compound	system	theory	remark	log10 of the number of barrier crossings per second per free site from the gas at 1 Torr and 400 °C	log_10 k(100 °C) for barrier crossing by the adsorbed reactant (k in s⁻¹)	log_10 k(200 °C) for barrier crossing by the adsorbed reactant (k in s⁻¹)	log_10 k(300 °C) for barrier crossing by the adsorbed reactant (k in s⁻¹)	log_10 k(400 °C) for barrier crossing by the adsorbed reactant (k in s⁻¹)
α-cristobalite SiO2(101) with 4.9 single silanols per nm²	reaction Ta-O-H* + InMe3 → Ta-O-InMe2* + CH4 (next cycle's ligand exchange; following O-H* + TaCl5 → O-TaCl4* + HCl and then O-TaCl4* + H2O → O-TaCl3(OH)* + HCl and then O-TaCl3(OH)* + H2O → O-TaCl2(OH)2* + HCl and then O-TaCl2(OH)2* + H2O → O-TaCl(OH)3* + HCl and then O-TaCl(OH)3* + H2O → O-Ta(OH)4* + HCl; the grafted Ta is bonded to one O and one OH of the surface), 1.63 nm² cell	transition-state theory on HSE06-D3(BJ)//r2SCAN+rVV10	r2SCAN+rVV10 missed its lab check on barriers	4.3	8.7	9.5	9.9	10.2